First-principles data

Cd2Ge2Sb3N (C2, no. 5), (201) facet by PBEsol => surface energy 0.47 J/m2
BaSr4O5 (C2/m, no. 12) by G0W0@r²SCAN => calculated excess of the least direct gap over the band gap by G0W0, before the exciton 0.05 eV
Cu3Be (P4/mmm, no. 123), (103) facet by r2SCAN => surface energy 1.88 J/m2
cobalt gallate (Fd-3m, no. 227) by HSE06 => Young's modulus in HSE06 219 GPa, shear modulus in HSE06 83 GPa, bulk modulus 197.1 GPa
Ba2FeO4 (P2_1/c, no. 14) by r2SCAN => energy of formation -2.44 eV/atom
FeTiTaO6 (P4_2nm, no. 102) by DFT (r²SCAN) => band gap of the r2SCAN run from which G0W0 starts 1.84 eV
scheelite-type sodium perrhenate by r2SCAN => net moment 0.00 μB/atom
Zr4IrGa (I422) by r2SCAN (remark: the crystal is unstable) => energy given off on taking up H2 2.45 eV per molecule
CuPS3 (P4_2/mnm, no. 136), (201) facet by r²SCAN+rVV10 (remark: perhaps lowered by a distortion) => surface energy 0.31 J/m2
Hf2NiAl8 (P4/mmm, no. 123), (113) facet, without spin polarization by r2SCAN => work function 4.54 eV
ScFe6Ga6 (Immm), (101) surface by r2SCAN => surface energy 1.72 J/m2
CdZnTeSe (R3m, no. 160) by r²SCAN+rVV10 => volume 28.2 Å³/atom
pyrite-type OsS2 (Pa-3) by r2SCAN => bulk modulus 208 GPa
HfZnAl (Imma, no. 74) by r2SCAN (remark: the magnetic order is undecided) => net moment 0.00 μB/atom
Eu2HoTaO6 (P2_1/c, no. 14) by r2SCAN => volume 13.8 Å³/atom
FeCo3B4 (Pm, no. 6) by r2SCAN => density 7.46 g/cm³, energy above competing phases 26 meV/atom, cohesive energy 5.71 eV/atom, states at Fermi level 0.27 per eV per atom